DFT results

| Compound | System | Functional | Remark | Result |
|---|---|---|---|---|
| SF<sub>6</sub> on hydroxylated bixbyite Y<sub>2</sub>O<sub>3</sub>(111) with 3.1 bridging OH per nm² | intact molecule, surface coverage 0.52 nm^-2 | r²SCAN+rVV10 | at best metastable, as a reacted form is lower in r2SCAN+rVV10 | net Bader charge on the adsorbate -0.06 e; vacuum level shift on adsorption -0.13 eV |
| O-vacancy defect near the interface between SiO<sub>2</sub> and GaN(1-100) | interface 1, depth 1.5 Å into a-SiO<sub>2</sub>, 2 silicon neighbors | r2SCAN | one site in one model; the defect moves or rebonds away from this site; the same calculation in HSE06 missed its lab check | transition level above valence band of GaN (+2/0) 2.04 eV |